(010)-oriented monoclinic Cu2InSe2S surface in Cc, t_film = 17.6 Å by HSE06 => workfunction 5.99 eV
orthorhombic YAlO3 in Pnma by r2SCAN+rVV10 => calculated widest gap in the density of states around EF 6.303 eV, calculated energy gap between occupied and unoccupied states 6.303 eV
tetragonal Ir4NiCuGa2 in P4/mmm by PBEsol => density of states within about 0.4 eV of the Fermi energy 0.897 states/eV per atom, spin polarisation near the Fermi level -6.62 %, highest spin magnetic moment among all atomic sites 0.697 Bohr magnetons
monoclinic Mo9NiSi6 in C2, neutral silicon vacancy defect (next to 8 Mo and 2 Si), vs. pure elements, 32 atoms/cell by LDA (remark: doubtful: it includes the strain energy of another functional's geometry) => formation energy 2.64 eV
Ca2Pd2Bi in C2/c by r2SCAN+SOC => formation enthalpy -0.77 eV atom⁻¹
rhombohedral Zn8Se4Te3S in R3m by PBEsol => formation enthalpy -0.55 eV atom⁻¹
trigonal NbTi2SiC4 in P3m1, germanium dopant on a carbon site (next to 3 Si and 1 Ti), 1-in-16 replacement by r2SCAN => density of states within about 0.4 eV of the Fermi energy 0.322 states/eV per atom
orthorhombic Fe6CoPd5 in Immm by EAM (force field) => bulk elastic modulus 170 GPa